DFT results

Compound & Case & Functional & Remark & Thermodynamic threshold energy at 0 K [eV] \\
\hline
gas-phase dissociative electron attachment e⁻ + SiH2(NHtBu)2 → SiH2(NHtBu)⁻ + NHtBu & - & r2SCAN-D4//ωB97X-D3(BJ) & not checked against measurements & 2.99 \\
gas-phase DEA pathway of V(SH)4 with V(SH)3⁻ as the ionic fragment and SH as the neutral fragment & - & ωB97M-V//ωB97X-D3(BJ) & not checked against measurements; unsure, as CCSD(T) disagrees & -0.24 \\
ionizing collision of an electron with a free SeS molecule yielding Se + S⁺ + 2e & - & ωB97M-V//ωB97X-D3(BJ) & not checked against measurements & 14.14 \\
gas-phase ion-pair formation e⁻ + ZrMe(OMe) → ZrMe⁺ + OCH3⁻ + e⁻ & - & r2SCAN-D4//ωB97X-D3(BJ) & not checked against measurements; a ground state's spin is unsure & 9.66 \\
the gas-phase dissociative ionization e⁻ + SiMe2(SiH3) → SiMe2 + SiH3⁺ + 2 e⁻ & - & r2SCAN-D4//ωB97X-D3(BJ) & not checked against measurements & 10.80 \\
gas-phase dissociative ionization e⁻ + ZnHEt → ZnEt⁺ + H + 2 e⁻ & - & ωB97M-V//ωB97X-D3(BJ) & not checked against measurements & 10.32 \\
the gas-phase dissociative electron attachment e⁻ + WCl(OH) → W(OH) + Cl⁻ & - & B2GP-PLYP-D3(BJ)//ωB97X-D3(BJ) & not checked against measurements; a ground state's spin is unsure & 1.45 \\
gas-phase dissociative electron attachment e⁻ + GaMe3(NMe3) → GaMe2(NMe3) + CH3⁻ & - & r2SCAN-D4//ωB97X-D3(BJ) & not checked against measurements & 3.20 \\
gas-phase dissociative electron attachment e⁻ + c-C4H2F6 → C4H2F5 (SMILES F[C]1CC(F)(F)C1(F)F) + F⁻ & parent molecule: 1,1,2,2,3,3-hexafluorocyclobutane & ωB97M-V//ωB97X-D3(BJ) & not checked against measurements & 1.74 \\
ionizing collision of an electron with a free FeO molecule yielding Fe + O⁺ + 2e & - & ωB97M-V//ωB97X-D3(BJ) & not checked against measurements & 17.60 \\
gas-phase dissociative ionization e⁻ + Ga(NHMe) → Ga⁺ + NHMe + 2 e⁻ & - & ωB97M-V//ωB97X-D3(BJ) & not checked against measurements & 9.22 \\
gas-phase dissociative electron attachment e⁻ + Sc(OMe)2 → Sc(OMe) + OCH3⁻ & - & B2GP-PLYP-D3(BJ)//ωB97X-D3(BJ) & not checked against measurements; spin-contaminated & 3.21 \\
the gas-phase ion-pair formation e⁻ + TiH2Cl2 → TiH2Cl⁺ (rearranged) + Cl⁻ + e⁻ & - & r2SCAN-D4//ωB97X-D3(BJ) & not checked against measurements & 8.56 \\
the gas-phase dissociative ionization e⁻ + PHF2 → PF2 + H⁺ + 2 e⁻ & - & B2GP-PLYP-D3(BJ)//ωB97X-D3(BJ) & not checked against measurements & 16.63 \\
gas-phase ion-pair formation e⁻ + GaMe3(NCMe) → GaMe2(NCMe)⁺ + CH3⁻ + e⁻ & NCMe: acetonitrile & ωB97M-V//ωB97X-D3(BJ) & not checked against measurements & 7.89 \\
the gas-phase dissociative electron attachment e⁻ + TiF3(OH) → TiF2(OH) + F⁻ & - & ωB97M-V//ωB97X-D3(BJ) & not checked against measurements & 2.25 \\